First-principles data

According to PBEsol, the In2TeS4(100) surface (I4/m, no. 87) (14.5 Å thin film) has a surface energy σ of 0.3 J m-2.
According to r²SCAN-L, Mo2VSnS8 (Imm2, no. 44) has a total magnetic moment per atom of 0.1 μB per atom.
At the r2SCAN level, a neutral missing Ca atom in CaMgP (I4/mmm, no. 139) (30 atoms per supercell, pure elements as reference) shows a defect formation enthalpy ΔH_f of 2.7 eV.
At the PET-OMat-S (machine-learned potential) level, Mn substituting for Ni in Ni3N (P6322) (1 in 18) shows a substitution energy of -0.6 eV.
At the MGGAC level, Ca4FeMnNiC5 (Cm, no. 8) shows a calculated E_gap of 0.0 eV.
At the optPBE-vdW level, Co3RhAs4P4 (P1, no. 1) (remark: doubtful: it includes the strain energy of another functional's geometry) shows a RhAsP–CoAsP mixing energy (P21/c endmembers as reference) of 13.38 meV/atom.
According to TASK, SrPtZn (P-62m, no. 189) has an average DOS within approximately ±0.2 eV of the Fermi level of 0.243 states/eV per atom.
At the PET-OMAD-S (machine-learned potential) level, Ga3Al3SbP2As3 (Cm, no. 8) shows a cell volume per atom of 23 Å^3/atom.
At the PBEsol level, Y3Cu (P4/mmm, no. 123) shows an average DOS within approximately ±0.2 eV of the Fermi level of 1.343 states/eV per atom and a mean carrier speed at the Fermi energy of 2.552 10⁵ m/s.
According to r²SCAN+rVV10, the Mg3MnO4(100) surface (I4/mmm, no. 139) (10.6 Å thin film) (remark: not the ground state) has an E_vac − E_VBM of 2.2 eV.
At the vdW-DF-cx level, a Ta dopant on a Ti site in Ti3Rh2In3 (P-62m, no. 189) (1 out of 9) shows an average DOS within approximately ±0.4 eV of the Fermi level of 0.678 states/eV per atom.
According to PBEsol+SOC, Ti6Ir7Al16 (Fm-3m, no. 225) has an average DOS within approximately ±0.4 eV of the Fermi level of 0.555 states/eV per atom.
According to HSE06, BaOsF6 (R-3m) has a maximum local spin moment of 1.244 μ_B.
At the LDA level, the Co3Ni2(10-11) surface (R-3m, no. 166) (4.2 Å thin film) (remark: doubtful: it includes the strain energy of another functional's geometry) shows a surface energy σ of 3.4 J m-2.
At the WC level, a Bi dopant on a Se site (site 2 of 2) in niobium diselenide (P63/mmc, no. 194) (1 out of 32) (remark: doubtful: it includes the strain energy of another functional's geometry) shows a substitution energy of 1.9 eV.
At the HSE06 level, the (001) surface of KAs (P212121) (5.8 Å film) shows a calculated E_gap of 1.3 eV.